Computed values

TiP$_2$O$_6$F$_2$ in P-3 was studied in HSE06+D3, where its calculated band gap E$_g$ equals 4.67 eV.